DFT results

Ac1 O6 Sc1 Te1 (P312) by DFT (LDA) → electron effective mass 0.51 m₀
Cd1 Mg1 O6 Zn4 (P3m1) by DFT-PBEsol → electron effective mass 0.15 m₀
Pb3Zn2Te5 (I-4m2) by r2SCAN+rVV10 → electron effective mass 1.13 m₀
In3GaAl2Sb6 (Pmm2) by HISS → electron effective mass 0.07 m₀
Ag3 C6 Li2 Na1 (R32) by MGGAC → electron effective mass 0.39 m₀
ScSbS2 (P1) by rev-vdW-DF2 → electron effective mass 0.57 m₀
Ge1 O5 Sc2 (Cmc2$_1$) by DFT (r2SCAN) → electron effective mass 0.67 m₀
K2TlGaSe6 (Cm) by OFR2 (remark: doubtful: the gap is so narrow that the bands may be inverted) → electron effective mass 0.52 m₀
Hg2 Mg1 Pb1 S4 (I$\bar{4}$2m) by HISS → electron effective mass 0.33 m₀
ordered Ge$_{0.5}$Si$_{0.5}$S$_2$ (I$\bar{4}$) by DFT-PBEsol → electron effective mass 0.80 m₀
ZnCdSi2As4 (I-4) by HLE16 → electron effective mass 0.09 m₀
C1 Li1 N1 S1 (R3m) by DFT-PBEsol → electron effective mass 1.27 m₀
Au2 Cd1 I4 (I$\bar{4}$2m) by r2SCAN+rVV10 → electron effective mass 0.18 m₀
Ag2 S3 Ti1 (Cmc2$_1$) by DFT (r2SCAN) → electron effective mass 0.93 m₀
Li1 S1 Se1 Tl1 (I2$_1$2$_1$2$_1$) by DFT (r2SCAN) → electron effective mass 0.24 m₀
ordered TlI$_{0.25}$Cl$_{0.75}$ (Cm) by r2SCAN+rVV10 → electron effective mass 0.35 m₀
Cu1 Lu1 O2 (R$\bar{3}$m) by DFT (LDA) → electron effective mass 0.66 m₀
Ga1 K1 S1 Se1 (C2/m) by r2SCAN+rVV10 → electron effective mass 0.94 m₀
La8Se3S9 (Pm) by DFT-PBEsol → electron effective mass 0.44 m₀
ordered Mg$_{0.4}$Zn$_{0.6}$S$_{0.4}$Se$_{0.6}$ (R3m) by DFT (r2SCAN) → electron effective mass 0.18 m₀
Ge1 Se2 Sr1 (Cm) by LAK → electron effective mass 0.56 m₀
Br5 Mo1 O1 Rb2 (I4mm) by DFT-PBEsol (remark: doubtful) → electron effective mass 1.26 m₀
ordered Cs$_{0.5}$Rb$_{0.5}$CaBi (P4mm) by v2-sregTM → electron effective mass 0.18 m₀
Al2 Mn1 V1 (F$\bar{4}$3m) by HLE17 (remark: doubtful: the gap is so narrow that the bands may be inverted) → electron effective mass 0.66 m₀